DFT results

compound & symmetry & case & theory & remark & CQ(⁶⁹Ga) [MHz] & EFG asymmetry parameter η & atomic spin population (Voronoi partitioning) [electrons] & atomic s spin population ρs (PAW sphere) [electrons] & p-orbital spin population in the atom's PAW sphere [electrons] & d-projected spin magnetization within the atom's PAW sphere [electrons] \\
\hline
wurtzite GaN & P63mc & B on Ga's site next to P on N's site, charge +1, spin 1/2, about Cs symmetry, nucleus: Ga with 4 N at 1.93 to 2.00 Å, 4.37 Å from the atom with the most spin, mean of 2 alike & HSE06 & this charge is never the stable one & 12.2 & 0.72 & 0.002 & -0.001 & 0.002 & 0.002 \\